We ran HSE on BiCu3Se4 (space group I-42m) and found that its formation energy per atom is -0.23 eV/atom.
We ran r²SCAN+D4 on AsPO4 (space group Pnma) and found that its formation energy per atom is -1.91 eV/atom.
When In2Se2S (space group I4_1md) is calculated with r²SCAN, the formation energy per atom is -0.66 eV/atom.
We ran r²SCAN on Sr18Co12O35 (space group P1) and found that its formation energy per atom is -2.26 eV/atom.
When MgSb4Te7 (space group P-3m1) is calculated with optB86b-vdW, the formation energy per atom is -0.24 eV/atom.
When NbNiB3 (space group Cmcm) is calculated with r²SCAN, the formation energy per atom is -0.54 eV/atom.
We ran r²SCAN on HfBi (space group Cmcm) and found that its formation energy per atom is -0.26 eV/atom.
We ran r²SCAN on YCuSe2 (space group P21/c) and found that its formation energy per atom is -1.42 eV/atom.
When Nb2Se (space group C2/m) is calculated with r²SCAN+rVV10, the formation energy per atom is -0.64 eV/atom.
We ran r²SCAN on YSc2Sn (space group Cmcm) and found that its formation energy per atom is -0.55 eV/atom.
When ScP3O9 (scandium metaphosphate) (space group P-1) is calculated with r²SCAN, the formation energy per atom is -2.68 eV/atom.
When BaSbTe3 (space group P2_12_12_1) is calculated with r²SCAN+rVV10, the formation energy per atom is -0.94 eV/atom.
When NaBiTe2 (space group R-3m) is calculated with HSE06+D3, the formation energy per atom is -0.62 eV/atom.
When Cu15Cd8TiSn8Te16S16 (space group P1) is calculated with r²SCAN+rVV10, the formation energy per atom is -0.35 eV/atom.
We ran HSE on K3Cu3As2 (space group R-3m) and found that its formation energy per atom is -0.40 eV/atom.
We ran r²SCAN on RaPd2P4 (space group I4/mmm) and found that its formation energy per atom is -0.72 eV/atom.
We ran r²SCAN on In2IrO6 (space group P321) and found that its formation energy per atom is -1.32 eV/atom.
When ScAuAl (space group P-62c) is calculated with r²SCAN, the formation energy per atom is -0.83 eV/atom.
We ran PBE0 on RbClF (space group I4/mmm) and found that its formation energy per atom is -1.86 eV/atom.
When CoAs (cobalt arsenide) (space group P6_3/mmc) is calculated with r²SCAN, the formation energy per atom is -0.17 eV/atom. In the lab, CoAs (Pnma) shows a formation enthalpy of -56.9 kJ/mol, or -0.295 eV/atom.
We ran r²SCAN on Sc4GeTe3 (space group Cmmm) and found that its formation energy per atom is -1.27 eV/atom.
When Cs2GeI4 (space group I4/mmm) is calculated with r²SCAN+rVV10, the formation energy per atom is -1.17 eV/atom.
We ran GGA-PBEsol on NaGaP (space group C2/m) and found that its formation energy per atom is -0.39 eV/atom.
When Y2Rh2Si (space group C2/c) is calculated with r²SCAN, the formation energy per atom is -0.99 eV/atom.
When SrZnOTe (space group P6_3mc) is calculated with HSE06+D3, the formation energy per atom is -1.79 eV/atom.
We ran r²SCAN on Ta18GaGe11 (space group C2) (spin-unpolarized) and found that its formation energy per atom is -0.34 eV/atom.
When Cu2Ga2Te3S (space group C2) is calculated with r²SCAN+rVV10, the formation energy per atom is -0.39 eV/atom.
When Ag2Br3 (space group R-3c) is calculated with r²SCAN, the formation energy per atom is -0.37 eV/atom.
When Pb2SbCl (space group R-3m) is calculated with HSE, the formation energy per atom is -0.46 eV/atom.
When orthorhombic ZnSiN2 (space group Pna21) is calculated with HSE06+D3, the formation energy per atom is -0.98 eV/atom.
We ran r²SCAN+rVV10 on Cd4MnTe5 (space group I-4) and found that its formation energy per atom is -0.52 eV/atom.
We ran r²SCAN+D4 on Th2C (space group R-3m) and found that its formation energy per atom is -0.27 eV/atom.